DFT results

amorphous ternary oxide containing indium and gallium in a mole ratio of 1 to 2, O atom (bonded to 3 Ga; 3.04 Å from the defect) at an O vacancy (charge +2; the missing O was bonded to 1 In and 2 Ga; nearest metals Ga at 1.7 Å, Ga at 1.9 Å, In at 2.2 Å, In at 3.2 Å and Ga at 3.5 Å) | DFT (r2SCAN) (remark: not checked against measurements; a learned potential made the glass; without the cell's charged background, about 0.2 eV higher per unit of positive charge; with the core hole its sign may differ) | initial-state O 1s binding-energy shift (relative to its element's mean in the defect-free film): 0.24 eV | initial-state O 1s binding-energy shift (relative to the same atom without the defect): -0.14 eV
amorphous InGaZnO4, O atom (of a hydroxyl; neighbours In at 2.05 Å (which has 5 O), In at 2.15 Å (6 O); H at 0.999 Å; 1.0 Å from the defect) at an O vacancy holding two H (charge +2; as one H on metal and a hydroxyl; the missing O was bonded to 3 In and 1 Zn; nearest metals Zn at 1.7 Å, In at 2.2 Å, In at 2.3 Å, In at 2.5 Å and Zn at 3.0 Å) | DFT (r2SCAN) (remark: not checked against measurements; a learned potential made the glass; without the cell's charged background, about 0.2 eV higher per unit of positive charge; with the core hole its sign may differ) | initial-state O 1s binding-energy shift (relative to its element's mean in the defect-free film): -0.05 eV | initial-state O 1s binding-energy shift (relative to the same atom without the defect): 0.31 eV
amorphous 2:3:1 indium-gallium-zinc oxide, O atom (bonded to 1 In, 1 Ga and 2 Zn; 3.06 Å from the defect) at an O vacancy (charge 0; the missing O was bonded to 1 In and 3 Ga; nearest metals In at 1.8 Å, Ga at 2.0 Å, Ga at 2.3 Å, Ga at 2.3 Å and Zn at 3.5 Å) | DFT (r2SCAN) (remark: not checked against measurements; a learned potential made the glass; with the core hole its sign may differ) | initial-state O 1s binding-energy shift (relative to its element's mean in the defect-free film): -0.13 eV | initial-state O 1s binding-energy shift (relative to the same atom without the defect): 0.02 eV
amorphous In-Ga-Zn oxide (In:Ga:Zn = 3:1:2), O atom (bonded to 2 In, 1 Ga and 1 Zn; 2.66 Å from the defect) at interstitial H (charge +1; as a hydroxyl; nearest metals Ga at 2.4 Å, In at 2.6 Å, In at 2.6 Å, Zn at 2.7 Å and In at 2.8 Å) | DFT (r2SCAN) (remark: not checked against measurements; a learned potential made the glass; without the cell's charged background, about 0.2 eV higher per unit of positive charge; with the core hole its sign may differ) | initial-state O 1s binding-energy shift (relative to its element's mean in the defect-free film): 0.18 eV | initial-state O 1s binding-energy shift (relative to the same atom without the defect): 0.00 eV
amorphous 1:1:2 indium-gallium-zinc oxide, O atom (bonded to 1 Ga and 3 Zn; 3.39 Å from the defect) at an O vacancy holding one H (charge -1; as H on metal; the missing O was bonded to 1 In and 2 Zn; nearest metals Zn at 1.9 Å, Zn at 2.3 Å, Zn at 2.9 Å, In at 2.9 Å and Zn at 3.3 Å) | DFT (r2SCAN) (remark: not checked against measurements; a learned potential made the glass; it may ionize in a larger cell; metals trap two of the electrons, and in HSE06 such forms are almost never as stable as charge +1; includes a lasting rearrangement of the glass; without the cell's charged background, about 0.2 eV higher per unit of positive charge; with the core hole its sign may differ) | initial-state O 1s binding-energy shift (relative to its element's mean in the defect-free film): 0.22 eV | initial-state O 1s binding-energy shift (relative to the same atom without the defect): 0.21 eV
amorphous ternary oxide containing gallium and zinc in a mole ratio of 5 to 1, O atom (bonded to 2 Ga and 1 Zn; to 3 Ga and 1 Zn without the defect; 2.51 Å from the defect) at an O vacancy holding two H (charge +2; as one H on metal and a hydroxyl; the missing O was bonded to 2 Ga and 2 Zn; nearest metals Ga at 1.8 Å, Zn at 2.2 Å, Ga at 2.3 Å, Zn at 2.5 Å and Ga at 3.2 Å) | DFT (r2SCAN) (remark: not checked against measurements; a learned potential made the glass; without the cell's charged background, about 0.2 eV higher per unit of positive charge; with the core hole its sign may differ) | initial-state O 1s binding-energy shift (relative to its element's mean in the defect-free film): -0.11 eV | initial-state O 1s binding-energy shift (relative to the same atom without the defect): -0.20 eV
amorphous 2:1:1 indium-gallium-zinc oxide, O atom (bonded to 1 In, 2 Ga and 1 Zn; 3.28 Å from the defect) at an O vacancy (charge 0; the missing O was bonded to 2 Ga and 1 Zn; nearest metals Zn at 1.5 Å, Ga at 1.6 Å, Ga at 2.3 Å, Ga at 2.5 Å and Ga at 3.4 Å) | DFT (r2SCAN) (remark: not checked against measurements; a learned potential made the glass; with the core hole its sign may differ) | initial-state O 1s binding-energy shift (relative to its element's mean in the defect-free film): 0.54 eV | initial-state O 1s binding-energy shift (relative to the same atom without the defect): -0.21 eV
amorphous 10:1:1 indium-gallium-zinc oxide, O atom (neighbours In at 2.04 Å (which has 4 O), In at 2.07 Å (5 O), In at 2.15 Å (5 O); 2.58 Å from the defect) at an O vacancy holding one H (charge +1; as H on metal; the missing O was bonded to 3 In; nearest metals In at 2.0 Å, In at 2.3 Å, In at 2.4 Å, In at 3.1 Å and In at 3.6 Å) | DFT (r2SCAN) (remark: not checked against measurements; a learned potential made the glass; without the cell's charged background, about 0.2 eV higher per unit of positive charge; with the core hole its sign may differ) | initial-state O 1s binding-energy shift (relative to its element's mean in the defect-free film): 0.41 eV | initial-state O 1s binding-energy shift (relative to the same atom without the defect): 0.31 eV
amorphous ternary oxide containing indium and zinc in a mole ratio of 5 to 1, O atom (bonded to 3 In and 1 Zn; 2.93 Å from the defect) at an O vacancy (charge 0; the missing O was bonded to 4 In; nearest metals In at 2.1 Å, In at 2.2 Å, In at 2.6 Å, In at 2.7 Å and Zn at 3.3 Å) | DFT (r2SCAN) (remark: not checked against measurements; a learned potential made the glass; the structure isn't a minimum in HSE06; with the core hole its sign may differ) | initial-state O 1s binding-energy shift (relative to its element's mean in the defect-free film): 0.35 eV | initial-state O 1s binding-energy shift (relative to the same atom without the defect): 0.00 eV
Ga₂O₃ in the amorphous phase, O atom (bonded to 3 Ga; 2.81 Å from the defect) at interstitial H (charge -1; as H on metal; nearest metals Ga at 1.6 Å, Ga at 1.9 Å, Ga at 2.8 Å, Ga at 2.9 Å and Ga at 2.9 Å) | DFT (r2SCAN) (remark: not checked against measurements; a learned potential made the glass; usually not the lowest form at this charge; without the cell's charged background, about 0.2 eV higher per unit of positive charge; with the core hole its sign may differ) | initial-state O 1s binding-energy shift (relative to its element's mean in the defect-free film): -0.78 eV | initial-state O 1s binding-energy shift (relative to the same atom without the defect): 0.02 eV
amorphous ternary oxide containing gallium and zinc in a mole ratio of 2 to 1, O atom (bonded to 2 Ga and 1 Zn; 2.42 Å from the defect) at an O vacancy holding one H (charge -1; as H on metal; the missing O was bonded to 2 Ga and 1 Zn; nearest metals Ga at 1.3 Å, Ga at 2.0 Å, Zn at 2.1 Å, Ga at 3.1 Å and Ga at 3.3 Å) | DFT (r2SCAN) (remark: not checked against measurements; a learned potential made the glass; metals trap two of the electrons, and in HSE06 such forms are almost never as stable as charge +1; without the cell's charged background, about 0.2 eV higher per unit of positive charge; with the core hole its sign may differ) | initial-state O 1s binding-energy shift (relative to its element's mean in the defect-free film): 0.11 eV | initial-state O 1s binding-energy shift (relative to the same atom without the defect): -0.14 eV
amorphous 5:1:6 indium-gallium-zinc oxide, O atom (bonded to 1 In and 3 Zn; 3.54 Å from the defect) at an O vacancy (charge +2; the missing O was bonded to 2 In and 1 Zn; nearest metals Zn at 2.1 Å, In at 2.4 Å, In at 2.4 Å, Zn at 3.0 Å and In at 3.3 Å) | DFT (r2SCAN) (remark: not checked against measurements; a learned potential made the glass; includes a lasting rearrangement of the glass; without the cell's charged background, about 0.2 eV higher per unit of positive charge; with the core hole its sign may differ) | initial-state O 1s binding-energy shift (relative to its element's mean in the defect-free film): 0.61 eV | initial-state O 1s binding-energy shift (relative to the same atom without the defect): 0.17 eV
amorphous In-Ga-Zn oxide (In:Ga:Zn = 3:1:1), O atom (bonded to 2 In, 1 Ga and 1 Zn; 3.69 Å from the defect) at interstitial H (charge -1; as a hydroxyl; nearest metals In at 2.7 Å, In at 2.8 Å, In at 2.9 Å, In at 3.0 Å and Zn at 3.1 Å) | DFT (r2SCAN) (remark: not checked against measurements; a learned potential made the glass; metals trap two of the electrons, and in HSE06 such forms are almost never as stable as charge +1; includes a lasting rearrangement of the glass; without the cell's charged background, about 0.2 eV higher per unit of positive charge; with the core hole its sign may differ) | initial-state O 1s binding-energy shift (relative to its element's mean in the defect-free film): 0.19 eV | initial-state O 1s binding-energy shift (relative to the same atom without the defect): -0.11 eV
amorphous 1:3:6 indium-gallium-zinc oxide, O atom (bonded to 1 Ga and 3 Zn; 3.53 Å from the defect) at an O vacancy holding two H (charge +2; as one H on metal and a hydroxyl; the missing O was bonded to 1 Ga and 3 Zn; nearest metals Ga at 1.7 Å, Zn at 2.0 Å, Zn at 2.1 Å, Zn at 2.4 Å and Ga at 3.3 Å) | DFT (r2SCAN) (remark: not checked against measurements; a learned potential made the glass; includes a lasting rearrangement of the glass; without the cell's charged background, about 0.2 eV higher per unit of positive charge; with the core hole its sign may differ) | initial-state O 1s binding-energy shift (relative to its element's mean in the defect-free film): 0.13 eV | initial-state O 1s binding-energy shift (relative to the same atom without the defect): 0.36 eV
amorphous In-Ga oxide (In:Ga = 3:1), O atom (bonded to 4 In; 3.30 Å from the defect) at an O vacancy holding two H (charge +2; as one H on metal and a hydroxyl; the missing O was bonded to 2 In and 2 Ga; nearest metals Ga at 2.0 Å, In at 2.2 Å, Ga at 2.2 Å, In at 2.7 Å and Ga at 3.4 Å) | DFT (r2SCAN) (remark: not checked against measurements; a learned potential made the glass; without the cell's charged background, about 0.2 eV higher per unit of positive charge; with the core hole its sign may differ) | initial-state O 1s binding-energy shift (relative to its element's mean in the defect-free film): 0.09 eV | initial-state O 1s binding-energy shift (relative to the same atom without the defect): 0.10 eV
amorphous ternary oxide containing indium and zinc in a mole ratio of 2 to 1, O atom (bonded to 3 In and 1 Zn; 3.33 Å from the defect) at an O vacancy holding one H (charge -1; as H on metal; the missing O was bonded to 3 In and 1 Zn; nearest metals Zn at 1.8 Å, In at 1.8 Å, In at 2.2 Å, Zn at 2.9 Å and In at 3.2 Å) | DFT (r2SCAN) (remark: not checked against measurements; a learned potential made the glass; it may ionize in a larger cell; metals trap two of the electrons, and in HSE06 such forms are almost never as stable as charge +1; without the cell's charged background, about 0.2 eV higher per unit of positive charge; with the core hole its sign may differ) | initial-state O 1s binding-energy shift (relative to its element's mean in the defect-free film): 0.07 eV | initial-state O 1s binding-energy shift (relative to the same atom without the defect): 0.12 eV